First-principles data

According to r²SCAN, BiInPd2Zr2 (No. 122) has a strongest infrared line of 183 cm-1, a strongest infrared line's intensity of 484 km/mol, a total infrared intensity of 1123 km/mol and a highest polar longitudinal frequency of 206 cm-1.